## hexagonal LiBaP (No. 187), neutral Li vacancy ($\mathrm{V_{Li}}$), 54 atoms per supercell
DD-PBE0 results
computed largest energy gap near the Fermi level: 0.994 eV
maximum site-projected spin moment: 0.045 μ_B